Computed values

According to RPBE//rev-vdW-DF2, the SiCl$_2$ adsorbate on Mo(110) (remark: the same calculation in rev-vdW-DF2 missed its lab check) has a ΔE$_{ads}$ (negative for stable adsorption) of -2.12 eV and an E$_{form}$ (ref. HCl(g), SiH$_4$(g), H$_2$(g)) of -2.20 eV. According to RPBE//rev-vdW-DF2, Ti(CH3)2Cp2 adsorbed on Si-terminated C49-TiSi2(021) (axes a < c < b) (remark: the same calculation in rev-vdW-DF2 missed its lab check) has a ΔE$_{ads}$ (negative for stable adsorption) of 0.00 eV and an E$_{form}$ (ref. Ti(s), CH$_4$(g), H$_2$(g)) of 13.33 eV.